First-principles data

formula, space group, case, functional, average DOS within approximately ±0.2 eV of the Fermi level [states/eV per atom]
(001)-oriented CuIn₂Sb₂ surface, P2₁/c, 11.2 Å thick, rev-vdW-DF2, 0.379